DFT results

According to r²SCAN+U, perovskite CaFeO$_3$ (space group Pnma, no. 62) has a density of 4.46 g/cm³, an energy above competing phases of -18 meV/atom and a states at Fermi level of 0.06 per eV per atom.